{"formula": "otherwise hydrogen-covered silicon (001)-(2×1) surface with SB steps in the rebonded configuration", "case": "reaction SiH2Br2(g) → SiH2Br* + Br* (dissociative adsorption) at two neighbouring rebonded atoms at a step's foot (bare Si and bare Si), in-plane supercell area 4.73 nm²", "xc": "r2SCAN+rVV10", "transition-state interatomic distance of the Si–Si bond made in the reaction [Å]": 3.07, "transition-state interatomic distance of the Br–Si bond made in the reaction [Å]": 2.53, "TS bond length of the Si–Br bond that is cleaved [Å]": 2.33, "lower bound on the size of the imaginary frequency along the reaction coordinate at the TS [cm⁻¹]": 35}